DFT results

Q: What does r2SCAN+SOC give for In5N2PAs2 (R3m)?
A: The electronic density of states near the Fermi level (within about 0.2 eV) is 0.076 states/eV per atom.

Task: estimate the HSE06 result for In-site B in ZB indium(III) arsenide (x_B = 12.5%).
Answer: computed energy gap between occupied and unoccupied states 0.195 eV

Task: estimate the PBEsol+DMFT result for Ti2Pt3Zn2 (R-3m).
Answer: largest persistent d-electron local moment in the paramagnet 0.136 μ_B, largest equal-time local magnetic moment of any d shell 1.586 μ_B and quasiparticle mass enhancement factor m*/m_b 1.136

Q: What does r²SCAN give for Pt-site Ni (next to 12 Pt) in Pt7Sn (Fm-3m) (1/28 substitution)?
A: The energy of substitution is -0.14 eV.

Task: estimate the r²SCAN result for AgAu3Hg2O8 (P-1).
Answer: m_e* 1.35 m_0

Task: estimate the r²SCAN result for a neutral native Se interstitial in K2Y4Cu4Se9 (C2/m) (pure-element reservoirs, 38-atom supercell).
Answer: energy of formation 0.73 eV

Q: What does PBEsol+SOC give for Cd-site Ti in černýite (CCdTS) (1/4 substitution) (remark: doubtful)?
A: The total magnetization of the cell is 0.286 μ_B, the largest atomic spin magnetic moment is 0.142 μ_B and the maximum absolute local orbital moment is 0.000 μ_B.

Task: estimate the r²SCAN result for CdGePAs (Cc).
Answer: computed largest E_g near the Fermi energy 0.651 eV and computed energy gap between occupied and unoccupied states 0.651 eV

Q: What does r²SCAN give for Zr3RuRh2 (P4/mmm)?
A: The lattice parameter a is 3.260 Å and the c-axis lattice parameter is 9.894 Å.

Q: What does PBEsol give for Ir-site Pd (site 1 of 3) in Sr2MgIr4Sb3 (C222) (1/12 substitution)?
A: The energy of substitution is -0.60 eV.

Q: What does rMS-RPBEl give for the Rb2AcOsO6(110) surface (Fm-3m) (12.3 Å thick)?
A: The work function Φ is 3.10 eV.

Task: estimate the HSE06 result for the (100) surface of Sc2Al3Ge2 (C2/m) (14.4 Å film).
Answer: work function Φ 4.00 eV